Computed values

Formula & Space group & System & Theory & Remark & Result \\
\hline
MoC & P-6m2 & Ta migration by the vacancy mechanism, on Mo's site, paired with a vacancy of Mo & RPBE on r²SCAN geometries & the same calculation in r2SCAN missed its lab check & extrinsic diffusion activation energy (fixed vacancy concentration) 2.76 eV \\
unsaturated bond on a Ga atom bonded to three N atoms, close to the interface of SiO$_2$ on the polar faces of Al$_{0.25}$Ga$_{0.75}$N & - & 0.6 Å into the Al0.25Ga0.75N from interface 1, the metal face, (0001), of Al0.25Ga0.75N against SiO2, total charge 0, reaction: among the atoms of Ga• + HF, a step that breaks F-H and forms Al-F and O-H & r²SCAN+rVV10 & one path at one site in one model; a more direct path may be much lower; an end point may not be fully relaxed; a doubtful saddle; no saddle lies above both ends; the climb out of an intermediate well exceeds this barrier; more than one step, with one saddle converged; not checked against measurements & E$_a$,fwd 0.00 eV \\
wurtzite AlN with Ca on 16.7% of the cation sites and Ti on 16.7% of the cation sites & - & (0001) film at +3% biaxial strain, one quasi-random Al32Ca8Ti8N48 cell, lowest unconstrained path found for polarization reversal in 48 formula units & HSE06 on r²SCAN+rVV10 geometries & - & computed E$_{gap}$ (at the transition state) 2.45 eV \\
Y on W's site in amorphous Ru46W28N26 & - & mean over sites & r2SCAN meta-GGA & a learned potential made the glass & Q$_B$(Y) 1.75 e; Bader volume of Y 12.5 Å³; atomic magnetic moment of Y 0 μB; first-neighbour distance of the Y atom 2.23 Å \\
subsurface interstitial S under the Ni-terminated δ-Ni2Si(100) surface & - & axes b < a < c, 1.9 S atoms/nm², most stable site up to 2.15 Å deep & RPBE on rescaled rev-vdW-DF2 geometries & the same calculation in rev-vdW-DF2 missed its lab check on pure metals; a host atom moved far off its site & energy relative to adsorbed S 2.65 eV \\
cubic gallium phosphide & - & Cu$_{Ga}$ center, charge 0, spin 1, about C3v symmetry, nucleus: Ga with 4 P at 2.36 to 2.38 Å, 3.81 Å from the atom with the most spin, mean of 6 alike & DD-PBE0 on HSE06 geometries & sensitive to the k-mesh; the isotropic part lacks core polarization & Fermi contact term for ⁶⁹Ga -8.94 MHz; axial hyperfine coupling constant b of ⁶⁹Ga (with A∥ = a + 2b) 2.87 MHz \\
Cd-substituted rocksalt MgO (8 Cd_Mg per 16-f.u. cell) & - & single quasirandom supercell with P1 symmetry at zero stress, pseudocubic axes a, b, c from shortest to longest & DFT (PBEsol) & the same calculation in r2SCAN+rVV10 missed its lab check & soft-mode frequency along the a axis 132 cm-1; soft-mode wavenumber along b 96 cm-1; c-axis soft-mode frequency 96 cm-1 \\
aqueous oxidation of the Si-H bond of SiH(GeH$_3$)$_2$-H (a SiGe cluster model) by peracetic acid with HF & - & 3 extra waters included explicitly, relative to the preassociated etchant at 1 M, single-step oxidation path & ωB97M-V/SMD//B3LYP-D4 & this method missed its lab check & Gibbs free energy barrier at 25 °C (largest rise from the reactants or any preceding minimum) 142.2 kJ mol⁻¹; log10 k (Eyring, per bond, k in s⁻¹, 25 °C, 1 M preassociated etchant) -12.1 \\
CF3C(O)CO adsorbed on Ir(100) & - & - & optB88-vdW//rev-vdW-DF2 & the same calculation in rev-vdW-DF2 missed its lab check & formation energy with H$_2$O(g), CH$_4$(g), HF(g) and H$_2$(g) as reference species 5.04 eV \\
otherwise clean GaAs(001) with the β2(2×4) reconstruction & - & reaction PH3(g) + CH3* → PH2* + CH4(g) (exchange with a surface group; the molecule's H atom bonds to the surface group's C atom, and the rest of the molecule stays on the surface) at a surface Ga atom at the trench's edge, adjacent As-H group, surface supercell of 2.55 nm² & transition-state theory on HSE06-D3(BJ)//r²SCAN+rVV10 & not checked against measurements & log10 of the number of barrier crossings per second per free site from the gas at 1 Torr, 400 °C -1.5; log10 of the number of barrier crossings per second per free site from the gas at 1 Torr, 550 °C -0.8; log10 of the number of barrier crossings per second per free site from the gas at 1 Torr, 700 °C -0.3; lg(k/s⁻¹), adsorbed state → TS, at 400 °C 2.4; lg(k/s⁻¹), adsorbed state → TS, at 550 °C 4.2; lg(k/s⁻¹), adsorbed state → TS, at 700 °C 5.4 \\
α-cristobalite SiO2(101) with 4.9 single silanols per nm² & - & band of the Si-O stretch of OH bonded to Si (2 modes per cell) at the reacting site before the step Hf-O-H* + GaMe3 → Hf-O-GaMe2* + CH4 (earlier: HfCl4 binds at O-H and loses Cl as HCl, then H2O replaces the grafted group's Cl with OH, releasing HCl (three times)), 1.6 nm² cell & r²SCAN+rVV10 & such values missed their lab check in r2SCAN+rVV10 & intensity-weighted band center in the harmonic approximation 949 cm-1; harmonic vibrational frequency upon H-to-D isotopic substitution 956 cm-1 \\
amorphous multicomponent oxide with In, Ga and Zn cations in a mole ratio of 1:2:1 & - & Ga atom (bonded to 5 O; 2.51 Å from the defect) at interstitial H (charge -1; as a hydroxyl; nearest metals Ga at 2.2 Å, Zn at 2.4 Å, Zn at 2.5 Å, Ga at 2.5 Å and Zn at 2.6 Å) & HSE06 on r²SCAN geometries & such values missed their lab check; a learned potential made the glass; metals trap two of the electrons, and in HSE06 such forms are almost never as stable as charge +1; includes a lasting rearrangement of the glass & ⁷¹Ga NMR quadrupolar coupling parameter C_Q 9.2 MHz \\
gaseous Ga2(C7H10F6NO2)2(Me)4 in the saturated vapor over solid Ga2(C7H10F6NO2)2(Me)4 (C7H10F6NO2 has SMILES COCCNCC([O-])(C(F)(F)F)C(F)(F)F) & - & molecular crystal, space group P21/c, Z = 2 in the primitive cell, hypothetical structure based on the In analogue & PBE0-D4//rev-vdW-DF2 & the same calculation in rev-vdW-DF2 missed its lab check on differences between like compounds; melting and decomposition are ignored; this method overstates metal-organics' vapor pressures, on average over tenfold; the molecule's bonds changed as the crystal relaxed, so its structure may be wrong; the molecule's bonding changes as it leaves the crystal & mol. frac. at temp. where VP is 1 Torr 8.6e-08 \\
InN (P63mc) at a doping level of 2.0×10²¹ cm⁻³ (6.25% substitution of In by Si) & - & periodically doped with neutral impurities, r2SCAN cell parameters from before doping, excluding SOC & LAK on r²SCAN geometries & not checked against measurements & valence band edge shift due to doping (lowest split component) -0.572 eV; weight of the lowest split VBM level in the spectral function 8 %; doping-induced shift of the second-lowest VBM-derived level -0.029 eV; SW of the 2nd-lowest VBM sublevel 77 % \\
TiO$_2$(101) (anatase, clean surface) & - & C atom (bonded to 2 H, C and Ga; one of 3 alike) of intact adsorbed GaEt3, θ = 0.86 nm⁻² & HSE06 ΔSCF on r²SCAN+rVV10 geometries & its lab check passed, but had no case like this & E$_B$(C 1s) (adsorbate-free surface E$_{vac}$ = 0, calibrated to one experimental line) 288.49 eV \\
the gas-phase abstraction Mo(PhMe)2 + H → Mo(cyclo[C(CH2)CHCHCHCHCH])(PhMe) + H2 & - & - & r²SCAN-D4//ωB97X-D3(BJ) & the same calculation in ωB97M-V missed its lab check on activation energies & enthalpy of activation at 298 K (doublet pathway, from separated reactants) -0.2 kJ mol⁻¹ \\